CaLa2Se4(213) surface in #122 by r²SCAN => γ_surf 0.64 J/m²